Computed values

At the r2SCAN+rVV10 level, EtSH adsorbed on amorphous Ta2O5 with 4.7 OH per nm² (coverage 0.79 per nm², intact) (remark: one small patch, and a learned potential made the glass; the surface is metastable, as it has a lower form) shows a shortest S-Ta bond length between adsorbate and surface of 2.86 Å and a largest change in sulfur-carbon bond length on adsorption of 0.011 Å.